Simulation summary

theta-aluminium oxide, Al vacancy adjacent to a Hf-for-Al substitution, charge 0, spin 1, on the Al site with 4 O at a mean 1.77 Å and the Al site with 4 O at a mean 1.77 Å, about Cs symmetry, nucleus: Al with 6 O at 1.86 to 2.02 Å, 1.89 Å from the atom with the most spin, mean of 2 alike by PBEsol on HSE06 geometries (remark: the ground state is unsure; the isotropic part lacks core polarization) => isotropic ²⁷Al hyperfine coupling a -10.1 MHz, axial ²⁷Al hyperfine coupling b (A∥ = a + 2b) 0.42 MHz